Calculated properties

* amorphous-phase InGaZnO4, 24 Zn atoms, no defects, quench #7: r²SCAN (remark: such values missed their lab check; a learned potential made the glass) mean size of the quadrupole coupling C_Q of ⁶⁷Zn (over all) 21.1 MHz, mean size of the quadrupole coupling C_Q of ⁶⁷Zn (over the 17 bonded to 4 O) 21.7 MHz, mean size of the quadrupole coupling C_Q of ⁶⁷Zn (over the 5 bonded to 5 O) 19.7 MHz